## amorphous Ge35Se38Te27
r2SCAN with HSE06's shift results
remark: a learned potential made the glass
real part of the refractive index at 1550 nm: 3.276

## Ge27Sb40Se33 glass
r2SCAN with HSE06's shift results
remark: a learned potential made the glass
real part of the refractive index at 1550 nm: 4.588

## Ge30As27Sb9Te34 glass
r2SCAN with HSE06's shift results
remark: a learned potential made the glass
real part of the refractive index at 1550 nm: 4.558

## Sn14Ge36Te19S31 glass
r2SCAN with HSE06's shift results
remark: a learned potential made the glass
real part of the refractive index at 1550 nm: 4.146

## amorphous Ge26Te40Se34
r2SCAN with HSE06's shift results
remark: a learned potential made the glass
real part of the refractive index at 1550 nm: 3.153

## Ga7Se93 glass
r2SCAN with HSE06's shift results
remark: a learned potential made the glass
real part of the refractive index at 1550 nm: 2.707

## amorphous As40Ga27Se33
r2SCAN with HSE06's shift results
remark: a learned potential made the glass
real part of the refractive index at 1550 nm: 3.217

## amorphous Ge21S61Te18
r2SCAN with HSE06's shift results
remark: a learned potential made the glass
real part of the refractive index at 1550 nm: 2.458

## Ge8Se61S31 glass
r2SCAN with HSE06's shift results
remark: a learned potential made the glass
real part of the refractive index at 1550 nm: 2.409

## Si24Te76 glass
r2SCAN with HSE06's shift results
remark: a learned potential made the glass
real part of the refractive index at 1550 nm: 3.350

## amorphous As22Ga20Se36S22
r2SCAN with HSE06's shift results
remark: a learned potential made the glass
real part of the refractive index at 1550 nm: 2.648

## amorphous Ge28S72
r2SCAN with HSE06's shift results
remark: a learned potential made the glass
real part of the refractive index at 1550 nm: 2.013

## amorphous Si44Ge17Te39
r2SCAN with HSE06's shift results
remark: a learned potential made the glass
real part of the refractive index at 1550 nm: 3.796

## Ge23Sb29Se24S24 glass
r2SCAN with HSE06's shift results
remark: a learned potential made the glass
real part of the refractive index at 1550 nm: 3.470

## amorphous Si38Ge31Se31
r2SCAN with HSE06's shift results
remark: a learned potential made the glass
real part of the refractive index at 1550 nm: 3.514

## Si14Se42S44 glass
r2SCAN with HSE06's shift results
remark: a learned potential made the glass
real part of the refractive index at 1550 nm: 2.155

## amorphous Ga22Ge5Se73
r2SCAN with HSE06's shift results
remark: a learned potential made the glass
real part of the refractive index at 1550 nm: 2.629

## Ge28As36S36 glass
r2SCAN with HSE06's shift results
remark: a learned potential made the glass
real part of the refractive index at 1550 nm: 3.018

## amorphous Ge12Sn11Te39Se38
r2SCAN with HSE06's shift results
remark: a learned potential made the glass
real part of the refractive index at 1550 nm: 3.633

## Ga30Ge20Sb20Te30 glass (at.%)
r2SCAN with HSE06's shift results
remark: a learned potential made the glass
real part of the refractive index at 1550 nm: 4.480

## Ge23As29Se24S24 glass
r2SCAN with HSE06's shift results
remark: a learned potential made the glass
real part of the refractive index at 1550 nm: 2.824

## Ag5Ge47Te48 glass
r2SCAN with HSE06's shift results
remark: a learned potential made the glass
real part of the refractive index at 1550 nm: 4.598

## Ge17As8Te75 glass
r2SCAN with HSE06's shift results
remark: a learned potential made the glass
real part of the refractive index at 1550 nm: 4.303

## Si41Sb15Te44 glass
r2SCAN with HSE06's shift results
remark: a learned potential made the glass
real part of the refractive index at 1550 nm: 3.841